Computed values

[PET-OMat-S (machine-learned potential)] Ag2Li2TiS4 (Cm, No. 8): bulk modulus B = 32 GPa
[r²SCAN] In3Y3RhCuZn (P-62c, No. 190): electronic density of states near the Fermi level (within about 0.4 eV) = 0.548 states/eV per atom